Simulation summary

r2SCAN meta-GGA run on Hf3Zr3BeGe2 (space group P-62m), partner: sapphire(0001) finished: interfacial work of adhesion to the α-alumina (0001) surface, computed with r2SCAN = 1.73 J/m^2, W_adh/(2γ_film) on a sapphire(0001) substrate calculated with r²SCAN = 0.43